Calculated properties

formula & space group & theory & remark & result \\
\hline
CaMnInBr5 & C2/c & r2SCAN+U+rVV10 & - & average net Bader charge per Ca atom 1.57 e; average net Bader charge per Mn atom 1.32 e; average net Bader charge per In atom 0.77 e; average net Bader charge per Br atom -0.73 e \\
KPdF6 & R-3m & DFT (r2SCAN) & - & C11 46.9 GPa; C12 20.8 GPa; C13 10.8 GPa; C33 48.0 GPa; C44 7.5 GPa; C14 -1.7 GPa \\
CrPt6Cu5 & Immm & DFT (r2SCAN) & - & magnetic moment per atom 0.00 μB per atom \\
barium hexahydroxocuprate(II) (Ba2Cu(OH)6) & P2_1/c & r2SCAN+U & - & maximum sphere-projected spin moment 0.70 μ_B; average spin splitting in the highest 1 eV of occupied states 0.018 eV; splitting between spin-up and spin-down bands averaged over the bottom 1 eV of empty states 0.005 eV; ΔE (lowest non-altermagnetic order minus lowest altermagnetic order) 0.0 meV per magnetic atom \\
YRu2Zn2B & P4/mmm & DFT (r2SCAN) & - & number of electrons in occupied 2p states per B atom 2.4; B 2p-band center vs. E_F (occupied states) -3.50 eV \\
Y3RhPd2Sn3 & P-62m & DFT (r2SCAN) & - & density of states at the Fermi energy 0.38 per eV per atom \\
C18H8F16I2N4 & P-1 & r2SCAN+rVV10 shifted to the HSE06 gap & - & refractive index at 589 nm for light polarized at 45° to a 1.54; refractive index at 589 nm at 33° to the c axis 1.71; refractive index at 589 nm for light polarized at 46° to a 2.02 \\
RbHoS2 & R-3m & r2SCAN+rVV10 shifted to the HSE06 gap & 4f levels left out & direct optical absorption onset E_onset at 1 μm⁻¹ 3.97 eV; calculated blueshift of the absorption onset from the bandgap 0.77 eV; direct optical absorption onset E_onset at 10 μm⁻¹ 4.02 eV; direct absorption coefficient at 589 nm 0.00 per μm; maximum theoretical PV efficiency for a 0.5-micrometer-thick absorber (direct absorption only) 0.0 % \\
Tl5NpSe4 & C2/m & r2SCAN+rVV10 & - & magnitude of m_s(Np) with SOC 3.43 μ_B; total m_s (with SOC) 3.60 μB per formula unit \\
SrPd4Te2 & P4_2/mnm & DFT (r2SCAN) & - & unscreened Drude plasma energy 3.11 eV; lowest principal unscreened plasma frequency 1.83 eV; lowest volume plasmon energy E_p 12.88 eV; solar absorptivity of the opaque material 50 %; daylight transmission at 10 nm thickness 31 %; width of the photon-energy range with hyperbolic dispersion 0.27 eV \\
Nb6InSn & Pm-3 & DFT (r2SCAN) & - & mean atomic volume 18.7 Å3/atom \\
CuHg2GaSe4 & I-4 & r2SCAN+rVV10 & - & Ga quadrupolar coupling magnitude 2.49 MHz; Ga NQR frequency ν_NQR (highest line) 1.24 MHz; selenium electric field gradient (V_zz) 10.3 ×10²¹ V/m²; EFG asymmetry (Se) 0.99 \\